DFT results

Within r2SCAN meta-GGA, an O atom (bonded to 1 In, 1 Ga and 2 Zn; 2.74 Å from the defect) at interstitial H (charge -1; as H on metal; nearest metals Zn at 1.6 Å, Zn at 1.8 Å, In at 2.7 Å, In at 2.7 Å and Zn at 3.2 Å) in non-crystalline InGaZnO4 (remark: such values missed their lab check; a learned potential made the glass; usually not the lowest form at this charge; includes a lasting rearrangement of the glass) is found to have a NQCC C_Q for ¹⁷O of 3.01 MHz and a quadrupolar asymmetry of 0.53.